When Fe2NiO4 (Pmma) is calculated with r²SCAN+U, the maximum local magnetic moment is 3.95 Bohr magnetons, the μ_0M_s is 0.32 T and the min(E_non-FM) − EFM is -194 meV per magnetic atom. In experiments on Fe2NiO4 (inverse spinel, Fd-3m), the ordered moment is 4.73 μB (for Fe, octahedral B site, neutron diffraction). In experiments on Fe2NiO4 (spinel, Fd-3m), the saturation magnetisation is 0.339 T (290 K).
We ran r²SCAN+rVV10 on Nb2CeSb4 (C2/m) and found that its maximum local magnetic moment is 0.96 Bohr magnetons, its μ_0M_s is 0.00 T, its Fermi-level spin polarization magnitude is 0.00 % and its min(E_non-FM) − EFM is -5 meV per magnetic atom.
We ran r²SCAN on Sr6O14 (P21/m) and found that its maximum local magnetic moment is 0.30 Bohr magnetons, its μ_0M_s is 0.04 T, its Fermi-level spin polarization magnitude is 95 % and its min(E_non-FM) − EFM is -26 meV per magnetic atom.
We ran r²SCAN+rVV10 on AlMn3As3 (C2221) and found that its maximum local magnetic moment is 4.05 Bohr magnetons and its μ_0M_s is 0.08 T.
When MnGa3As4 (P-43m) is calculated with r²SCAN, the maximum local magnetic moment is 3.86 Bohr magnetons, the μ_0M_s is 0.25 T, the Fermi-level spin polarization magnitude is 100 % and the min(E_non-FM) − EFM is 7 meV per magnetic atom.
When PaFe4Ni8 (I4/mmm) is calculated with r²SCAN, the maximum local magnetic moment is 2.93 Bohr magnetons, the μ_0M_s is 1.08 T, the Fermi-level spin polarization magnitude is 50 % and the min(E_non-FM) − EFM is 41 meV per magnetic atom.
We ran r²SCAN on CoLiSi (Pnma) and found that its maximum local magnetic moment is 0.82 Bohr magnetons, its μ_0M_s is 0.00 T, its Fermi-level spin polarization magnitude is 0.00 % and its min(E_non-FM) − EFM is -15 meV per magnetic atom.
When Sn2Cr2S5 (P1) is calculated with r²SCAN+rVV10 (remark: the magnetic order is undecided), the maximum local magnetic moment is 2.75 Bohr magnetons, the μ_0M_s is 0.37 T and the min(E_non-FM) − EFM is 0.0 meV per magnetic atom.
We ran r²SCAN on Ni4Mn3Mg (Im-3m) and found that its maximum local magnetic moment is 3.74 Bohr magnetons, its μ_0M_s is 1.68 T, its Fermi-level spin polarization magnitude is 1 % and its min(E_non-FM) − EFM is 102 meV per magnetic atom.
When Sc2MnNiO6 (R3) is calculated with r²SCAN+U (remark: the magnetic order is undecided), the maximum local magnetic moment is 2.57 Bohr magnetons, the μ_0M_s is 0.11 T and the min(E_non-FM) − EFM is -5 meV per magnetic atom.
When Ru3P4 (Pmn21) is calculated with r²SCAN+rVV10, the maximum local magnetic moment is 0.24 Bohr magnetons, the μ_0M_s is 0.01 T and the Fermi-level spin polarization magnitude is 1 %.
We ran r²SCAN on Mn2KH6 (Fm-3m) and found that its maximum local magnetic moment is 3.56 Bohr magnetons, its μ_0M_s is 1.01 T, its Fermi-level spin polarization magnitude is 100 % and its min(E_non-FM) − EFM is 32 meV per magnetic atom.